A Br_Se center (site 2 of 2) in NbSe2 in #194 (substituted fraction x = 1/32) was studied in rVV10 (remark: doubtful: the cells may differ in a second way, such as a distortion that only some of them made, so their differences needn't come from the stated change), where its substitution energy equals -0.73 eV.

Within GAM, Cd substituting for Ag (site 1 of 4) in Ag5Al7 in Pm (1 in 10) is found to have a substitution energy of 0.34 eV.

A P_As center in RaNa2As2 in #139 (substituted fraction x = 1/18) was studied in hybrid DFT (HSE06) (remark: doubtful: it includes the strain energy of another functional's geometry), where its substitution energy equals 0.28 eV.

Within hybrid DFT (HSE06), a Se_Te center in GaZn2CuTe4 in #121 (substituted fraction x = 1/20) is found to have a substitution energy of -0.34 eV.

Within hybrid DFT (HSE06), a Bi_Sb center in α-AgMgSb (substituted fraction x = 1/8) is found to have a substitution energy of 0.37 eV.

Pb substituting for Ag (next to 8 Ag, 2 Al and 2 In) in Ag6InAl in P4/mmm (1 in 24) was studied in PBEsol+D3(BJ) (remark: doubtful: it includes the strain energy of another functional's geometry), where its substitution energy equals 0.96 eV.

Within DFT (PBEsol), a Be_Mg center in ZnCd2MgTe4 in #25 (substituted fraction x = 1/4) is found to have a substitution energy of 1.15 eV.

Within hybrid DFT (HSE06), a Cs_Ba center (7-fold site) in MgBa2As2 in #36 (substituted fraction x = 1/12) is found to have a substitution energy of 3.11 eV.

Within PET-OMAD-S (machine-learned potential), Ge substituting for Sb (site 2 of 4) in GaAl2PSb2 in P1 (1 in 8) is found to have a substitution energy of 0.60 eV.

Within MACE-MPA-0 (machine-learned potential), a S_As center in In4P3As in #24 (substituted fraction x = 1/4) is found to have a substitution energy of -0.27 eV.

Within DFT (r2SCAN), Au substituting for Pd in VPd12 in Im-3 (1 in 24) is found to have a substitution energy of -0.14 eV.

A P_Se center (site 2 of 2) in Zn4SSe3 in #121 (substituted fraction x = 1/12) was studied in DFT (PBEsol), where its substitution energy equals 1.92 eV.

An As_S center (site 2 of 2) in Zn2Cd2S3Se in #42 (substituted fraction x = 1/12) was studied in DFT (PBEsol), where its substitution energy equals 2.27 eV.

A Si_Sb center in Al3InP2Sb2 in #35 (substituted fraction x = 1/8) was studied in DFT (PBEsol), where its substitution energy equals 0.89 eV.

A Fe_Ni center (next to 5 Co, 4 Ni and 3 Pd) in Ni3Pd3Co4 in #8 (substituted fraction x = 1/9) was studied in DFT (PBEsol), where its substitution energy equals -0.19 eV.

Ir substituting for Mg in rock-salt MgSe in Fm-3m (1 in 16) was studied in WC (remark: doubtful: it includes the strain energy of another functional's geometry), where its substitution energy equals 4.30 eV.